Within ωB97M-V/C-PCM//B3LYP-D4, the aqueous cleavage of the Si-N bond of Si(NHSiH3)F2-NHSiH3 (a cluster model of silicon nitride) by HF2⁻ with NH4⁺ (3 further explicit waters, etchant at 1 mol/L, its parts already together, an alternative to the lowest path found, associative path) (remark: this method missed its lab check; ωB97M-V's Si-N barriers are far below those from measured etch rates) is found to have a Gibbs free energy of activation ΔG‡ at 25 °C for the greatest climb from the reactants or any previously reached minimum of 38.4 kJ/mol.

Within ωB97M-V//ωB97X-D3(BJ), the gas-phase reaction MoH2Cp2 + cyclo[CH2SiH2CH2SiH2] → MoH(CH2SiH2CH2SiH3)Cp2 (second reactant: a molecular model of a carbosilane ring of two Si; surface modeled: a low-k organosilicate) is found to have a transmission coefficient κ (Eckart tunneling, highest TS, 100 °C) of 1.1, a transmission coefficient κ (Eckart tunneling, highest TS, 200 °C) of 1.1, a transmission coefficient κ (Eckart tunneling, highest TS, 300 °C) of 1 and a transmission coefficient κ (Eckart tunneling, highest TS, 400 °C) of 1.